Task: estimate the PBEsol (partly with r2SCAN force constants) + T-matrix and Boltzmann transport result for interstitial copper (Cu<sub>i</sub>) in beta-gallium(III) oxide (charge +1, no free-carrier scattering, 1e20 defects/cm³) (remark: the same calculation in r2SCAN missed its lab check on dopants that give free carriers; the defect's scattering is probably a little low; the longest shear waves are probably too slow).
Answer: mean phonon-defect scattering rate τ⁻¹ at a frequency of 1 THz 0.48 ns⁻¹

Q: What does HSE06 (partly with r2SCAN force constants) + T-matrix and Boltzmann transport give for interstitial arsenic (As<sub>i</sub>) in 3C-silicon carbide (space group F-43m, #216) (charge +1, 2 unpaired electrons, no free-carrier scattering, 1e20 defects/cm³) (remark: the same calculation in r2SCAN missed its lab check on dopants that give free carriers; the defect's scattering is probably a little low; leaves out scattering by the defect's spin or reorientation; rough, as a distortion around the defect is nearly unstable)?
A: The mean phonon-defect scattering rate τ⁻¹ at a frequency of 2 THz is 2.5 ns⁻¹, the mean phonon-defect scattering rate τ⁻¹ at a frequency of 3 THz is 28 ns⁻¹, the mean phonon-defect scattering rate τ⁻¹ at a frequency of 4 THz is 350 ns⁻¹, the mean phonon-defect scattering rate τ⁻¹ at a frequency of 6 THz is 380 ns⁻¹, the mean phonon-defect scattering rate τ⁻¹ at a frequency of 8 THz is 230 ns⁻¹ and the mean phonon-defect scattering rate τ⁻¹ at a frequency of 12 THz is 150 ns⁻¹.

Task: estimate the r2SCAN + T-matrix and Boltzmann transport result for substitutional sulfur (S<sub>Si</sub>) in diamond cubic silicon (charge +1, 1 unpaired electron, no free-carrier scattering, 1e20 defects/cm³) (remark: this method missed its lab check on dopants that give free carriers; leaves out scattering by the defect's spin or reorientation).
Answer: mean phonon-defect scattering rate τ⁻¹ at a frequency of 1 THz 1.7 ns⁻¹, mean phonon-defect scattering rate τ⁻¹ at a frequency of 1.5 THz 15 ns⁻¹, mean phonon-defect scattering rate τ⁻¹ at a frequency of 2 THz 130 ns⁻¹, mean phonon-defect scattering rate τ⁻¹ at a frequency of 3 THz 160 ns⁻¹, mean phonon-defect scattering rate τ⁻¹ at a frequency of 4 THz 99 ns⁻¹ and mean phonon-defect scattering rate τ⁻¹ at a frequency of 6 THz 110 ns⁻¹

Task: estimate the r2SCAN + T-matrix and Boltzmann transport result for interstitial sodium (Na<sub>i</sub>) in wurtzite aluminum nitride (charge +1, no free-carrier scattering, 1e20 defects/cm³) (remark: this method missed its lab check on dopants that give free carriers; the defect's scattering is probably a little low).
Answer: mean phonon-defect scattering rate τ⁻¹ at a frequency of 2 THz 0.23 ns⁻¹, mean phonon-defect scattering rate τ⁻¹ at a frequency of 3 THz 1.2 ns⁻¹, mean phonon-defect scattering rate τ⁻¹ at a frequency of 4 THz 4.0 ns⁻¹, mean phonon-defect scattering rate τ⁻¹ at a frequency of 6 THz 28 ns⁻¹, mean phonon-defect scattering rate τ⁻¹ at a frequency of 8 THz 100 ns⁻¹ and mean phonon-defect scattering rate τ⁻¹ at a frequency of 12 THz 160 ns⁻¹

Task: estimate the PBEsol (partly with r2SCAN force constants) + T-matrix and Boltzmann transport result for substitutional magnesium (Mg<sub>C</sub>) in diamond (carbon) (charge -2, no free-carrier scattering, 1e20 defects/cm³) (remark: the same calculation in r2SCAN missed its lab check on dopants that give free carriers; from a small supercell, whose images affect the defect strongly).
Answer: mean phonon-defect scattering rate τ⁻¹ at a frequency of 4 THz 0.61 ns⁻¹, mean phonon-defect scattering rate τ⁻¹ at a frequency of 6 THz 4.8 ns⁻¹, mean phonon-defect scattering rate τ⁻¹ at a frequency of 8 THz 86 ns⁻¹, mean phonon-defect scattering rate τ⁻¹ at a frequency of 12 THz 100 ns⁻¹, mean phonon-defect scattering rate τ⁻¹ at a frequency of 16 THz 170 ns⁻¹ and mean phonon-defect scattering rate τ⁻¹ at a frequency of 24 THz 110 ns⁻¹

Task: estimate the HSE06 (partly with r2SCAN force constants) + T-matrix and Boltzmann transport result for a substitutional niobium impurity at the germanium site (Nb<sub>Ge</sub>) in zinc blende GeSi (ordered model, charge +1, Nb relaxed off the site, no free-carrier scattering, 1e20 defects/cm³) (remark: the same calculation in r2SCAN missed its lab check on dopants that give free carriers; from a small supercell, whose images affect the defect strongly; the real, disordered material conducts heat much less well).
Answer: mean phonon-defect scattering rate τ⁻¹ at a frequency of 0.5 THz 0.033 ns⁻¹, mean phonon-defect scattering rate τ⁻¹ at a frequency of 1 THz 0.58 ns⁻¹, mean phonon-defect scattering rate τ⁻¹ at a frequency of 1.5 THz 3.8 ns⁻¹, mean phonon-defect scattering rate τ⁻¹ at a frequency of 2 THz 21 ns⁻¹, mean phonon-defect scattering rate τ⁻¹ at a frequency of 3 THz 91 ns⁻¹ and mean phonon-defect scattering rate τ⁻¹ at a frequency of 4 THz 74 ns⁻¹

Task: estimate the r2SCAN + T-matrix and Boltzmann transport result for interstitial copper (Cu<sub>i</sub>) in ZB indium(III) phosphide (charge +1, no free-carrier scattering, 1e20 defects/cm³) (remark: this method missed its lab check on dopants that give free carriers; the defect's scattering is probably a little low; rough, as an atom is too loosely held to be harmonic).
Answer: mean phonon-defect scattering rate τ⁻¹ at a frequency of 0.5 THz 0.028 ns⁻¹, mean phonon-defect scattering rate τ⁻¹ at a frequency of 1 THz 1.2 ns⁻¹, mean phonon-defect scattering rate τ⁻¹ at a frequency of 1.5 THz 25 ns⁻¹, mean phonon-defect scattering rate τ⁻¹ at a frequency of 2 THz 42 ns⁻¹ and mean phonon-defect scattering rate τ⁻¹ at a frequency of 3 THz 42 ns⁻¹

Q: What does r2SCAN + T-matrix and Boltzmann transport give for a substitutional molybdenum impurity at the zinc site (Mo<sub>Zn</sub>) in wurtzite zinc(II) oxide (charge +4, no free-carrier scattering, 1e20 defects/cm³) (remark: this method missed its lab check on dopants that give free carriers; the defect's scattering is probably a little low; the change in the bonds probably reaches beyond the atoms calculated; rough, as a distortion around the defect is nearly unstable)?
A: The mean phonon-defect scattering rate τ⁻¹ at a frequency of 1.5 THz is 70 ns⁻¹, the mean phonon-defect scattering rate τ⁻¹ at a frequency of 2 THz is 230 ns⁻¹, the mean phonon-defect scattering rate τ⁻¹ at a frequency of 3 THz is 150 ns⁻¹ and the mean phonon-defect scattering rate τ⁻¹ at a frequency of 4 THz is 140 ns⁻¹.

Task: estimate the HSE06 (partly with r2SCAN force constants) + T-matrix and Boltzmann transport result for a substitutional germanium impurity at the aluminum site (Ge<sub>Al</sub>) in alpha-aluminum oxide (space group R-3c, #167) (charge -1, no free-carrier scattering, 1e20 defects/cm³) (remark: the same calculation in r2SCAN missed its lab check on dopants that give free carriers; the defect's scattering is probably a little low).
Answer: mean phonon-defect scattering rate τ⁻¹ at a frequency of 2 THz 1.1 ns⁻¹, mean phonon-defect scattering rate τ⁻¹ at a frequency of 3 THz 10 ns⁻¹, mean phonon-defect scattering rate τ⁻¹ at a frequency of 4 THz 200 ns⁻¹, mean phonon-defect scattering rate τ⁻¹ at a frequency of 6 THz 130 ns⁻¹, mean phonon-defect scattering rate τ⁻¹ at a frequency of 8 THz 150 ns⁻¹ and mean phonon-defect scattering rate τ⁻¹ at a frequency of 12 THz 190 ns⁻¹

Q: What does PBEsol (partly with r2SCAN force constants) + T-matrix and Boltzmann transport give for a substitutional aluminum impurity at the boron site (Al<sub>B</sub>) in boron nitride (BN) (space group F-43m, #216) (neutral, 1e20 defects/cm³) (remark: the same calculation in r2SCAN missed its lab check)?
A: The mean phonon-defect scattering rate τ⁻¹ at a frequency of 3 THz is 0.11 ns⁻¹, the mean phonon-defect scattering rate τ⁻¹ at a frequency of 4 THz is 0.38 ns⁻¹, the mean phonon-defect scattering rate τ⁻¹ at a frequency of 6 THz is 3.0 ns⁻¹, the mean phonon-defect scattering rate τ⁻¹ at a frequency of 8 THz is 23 ns⁻¹, the mean phonon-defect scattering rate τ⁻¹ at a frequency of 12 THz is 200 ns⁻¹ and the mean phonon-defect scattering rate τ⁻¹ at a frequency of 16 THz is 100 ns⁻¹.

Q: What does HSE06 (partly with r2SCAN force constants) + T-matrix and Boltzmann transport give for a substitutional aluminum impurity at the tin site (Al<sub>Sn</sub>) in cassiterite (stannic oxide) (charge -1, no free-carrier scattering, 1e20 defects/cm³) (remark: the same calculation in r2SCAN missed its lab check on dopants that give free carriers; the defect's scattering is probably a little low)?
A: The mean phonon-defect scattering rate τ⁻¹ at a frequency of 1.5 THz is 0.89 ns⁻¹, the mean phonon-defect scattering rate τ⁻¹ at a frequency of 2 THz is 2.7 ns⁻¹, the mean phonon-defect scattering rate τ⁻¹ at a frequency of 3 THz is 14 ns⁻¹, the mean phonon-defect scattering rate τ⁻¹ at a frequency of 4 THz is 41 ns⁻¹, the mean phonon-defect scattering rate τ⁻¹ at a frequency of 6 THz is 80 ns⁻¹ and the mean phonon-defect scattering rate τ⁻¹ at a frequency of 8 THz is 81 ns⁻¹.

Q: What does PBEsol (partly with r2SCAN force constants) + T-matrix and Boltzmann transport give for a substitutional lithium impurity at the indium site (Li<sub>In</sub>) in c-indium(III) oxide (C2-symmetric In site, charge -2, no free-carrier scattering, 1e20 defects/cm³) (remark: the same calculation in r2SCAN missed its lab check on dopants that give free carriers; the defect's scattering is probably a little low; the change in the bonds probably reaches beyond the atoms calculated; rough, as an atom is too loosely held to be harmonic)?
A: The mean phonon-defect scattering rate τ⁻¹ at a frequency of 0.5 THz is 0.097 ns⁻¹, the mean phonon-defect scattering rate τ⁻¹ at a frequency of 1 THz is 1.4 ns⁻¹, the mean phonon-defect scattering rate τ⁻¹ at a frequency of 1.5 THz is 7.2 ns⁻¹, the mean phonon-defect scattering rate τ⁻¹ at a frequency of 2 THz is 23 ns⁻¹, the mean phonon-defect scattering rate τ⁻¹ at a frequency of 3 THz is 56 ns⁻¹ and the mean phonon-defect scattering rate τ⁻¹ at a frequency of 4 THz is 81 ns⁻¹.

Q: What does r2SCAN + T-matrix and Boltzmann transport give for Si on Ga's site in zinc-blende GaAs (space group F-43m) (charge +1, no free-carrier scattering, 1e20 defects/cm³) (remark: this method missed its lab check on dopants that give free carriers; the defect's scattering is probably a little low)?
A: The mean phonon-defect scattering rate τ⁻¹ at a frequency of 0.5 THz is 0.0055 ns⁻¹, the mean phonon-defect scattering rate τ⁻¹ at a frequency of 1 THz is 0.11 ns⁻¹, the mean phonon-defect scattering rate τ⁻¹ at a frequency of 1.5 THz is 0.84 ns⁻¹, the mean phonon-defect scattering rate τ⁻¹ at a frequency of 2 THz is 6.9 ns⁻¹, the mean phonon-defect scattering rate τ⁻¹ at a frequency of 3 THz is 46 ns⁻¹ and the mean phonon-defect scattering rate τ⁻¹ at a frequency of 4 THz is 4.9 ns⁻¹.

Q: What does HSE06 (partly with r2SCAN force constants) + T-matrix and Boltzmann transport give for substitutional indium (In<sub>Ge</sub>) in alpha-germanium (charge -1, no free-carrier scattering, 1e20 defects/cm³) (remark: the same calculation in r2SCAN missed its lab check on dopants that give free carriers)?
A: The mean phonon-defect scattering rate τ⁻¹ at a frequency of 0.5 THz is 0.015 ns⁻¹, the mean phonon-defect scattering rate τ⁻¹ at a frequency of 1 THz is 0.32 ns⁻¹, the mean phonon-defect scattering rate τ⁻¹ at a frequency of 1.5 THz is 4.7 ns⁻¹, the mean phonon-defect scattering rate τ⁻¹ at a frequency of 2 THz is 90 ns⁻¹, the mean phonon-defect scattering rate τ⁻¹ at a frequency of 3 THz is 40 ns⁻¹ and the mean phonon-defect scattering rate τ⁻¹ at a frequency of 4 THz is 9.6 ns⁻¹.

Task: estimate the HSE06 (partly with r2SCAN force constants) + T-matrix and Boltzmann transport result for a substitutional lithium impurity at the magnesium site (Li<sub>Mg</sub>) in magnesia (MgO) (space group Fm-3m, #225) (charge -1, no free-carrier scattering, 1e20 defects/cm³) (remark: the same calculation in r2SCAN missed its lab check on dopants that give free carriers; the defect's scattering is probably a little low).
Answer: mean phonon-defect scattering rate τ⁻¹ at a frequency of 2 THz 0.098 ns⁻¹, mean phonon-defect scattering rate τ⁻¹ at a frequency of 3 THz 0.38 ns⁻¹, mean phonon-defect scattering rate τ⁻¹ at a frequency of 4 THz 1.1 ns⁻¹, mean phonon-defect scattering rate τ⁻¹ at a frequency of 6 THz 6.6 ns⁻¹, mean phonon-defect scattering rate τ⁻¹ at a frequency of 8 THz 47 ns⁻¹ and mean phonon-defect scattering rate τ⁻¹ at a frequency of 12 THz 90 ns⁻¹

Task: estimate the HSE06 (partly with r2SCAN force constants) + T-matrix and Boltzmann transport result for Pb on Ga's site in wurtzite GaN (space group P63mc) (charge +1, no free-carrier scattering, 1e20 defects/cm³) (remark: the same calculation in r2SCAN missed its lab check on dopants that give free carriers; the defect's scattering is probably a little low; from a small supercell, whose images affect the defect strongly).
Answer: mean phonon-defect scattering rate τ⁻¹ at a frequency of 1 THz 0.24 ns⁻¹, mean phonon-defect scattering rate τ⁻¹ at a frequency of 1.5 THz 1.8 ns⁻¹, mean phonon-defect scattering rate τ⁻¹ at a frequency of 2 THz 11 ns⁻¹, mean phonon-defect scattering rate τ⁻¹ at a frequency of 3 THz 250 ns⁻¹, mean phonon-defect scattering rate τ⁻¹ at a frequency of 4 THz 56 ns⁻¹ and mean phonon-defect scattering rate τ⁻¹ at a frequency of 6 THz 42 ns⁻¹